Computed values

r²SCAN predicts that Ag₇Zn₂InSb₂ in Cmmm, no. 65 has a ΔEf of 0.1 eV atom⁻¹.
r²SCAN gives Zr₆FeAu₂ in P6̄2m, no. 189 a ΔEf of -0.3 eV atom⁻¹.
r²SCAN predicts that Sr₂Zn₃Al₅ in P4̄m2, no. 115 has a ΔEf of -0.3 eV atom⁻¹.
r²SCAN gives MnNi₄Ga in C2/m, no. 12 a ΔEf of -0.2 eV atom⁻¹.
r²SCAN predicts that BaNi₂Al₃ in Cmcm, no. 63 has a ΔEf of -0.5 eV atom⁻¹.
r²SCAN predicts that Sc₉Sn₃C₂ in P3̄m1, no. 164 has a ΔEf of -0.8 eV atom⁻¹.
r²SCAN predicts that Sr₂PdPt₃Sn₄ in P4̄m2, no. 115 has a ΔEf of -0.8 eV atom⁻¹.
r2SCAN+rVV10 predicts that Sr₂BiH in P4/nmm, no. 129 has a ΔEf of -1.0 eV atom⁻¹.